First-principles data

- Ru(0001) (clean surface), surface Ru atom (bonded to 9 Ru, and to Hf of the adsorbate; 0.1 Å below the adsorbate-free surface's top heavy atom) beside intact adsorbed Hf(OiPr)4, coverage = 0.63/nm2: r²SCAN on r²SCAN+rVV10 geometries Bader charge of Ru (ground state) -0.38 e, Bader charge of Ru (with the core hole, counting its charge) -0.64 e